Simulation summary

free-standing 2H-WSe2 monolayer with an Fe interstitial inside the layer by HSE06 hybrid DFT (remark: the same atoms are lower as another defect; such sites, shapes and spins missed their lab check) => shortest Fe–Se interatomic distance at charge 0 2.30 Å, QB(Fe) at q = 0 0.27 e, shortest Fe–W interatomic distance at charge -1 2.15 Å, QB(Fe) at q = -1 0.24 e
cristobalite-like GeSe2 [I-42d], Fe on Ge's site by DD-RSH-CAM => distance between Fe and its nearest neighbor Se in the -2 charge state 2.48 Å, Fe displacement from the ideal lattice site, charge state -2 0.01 Å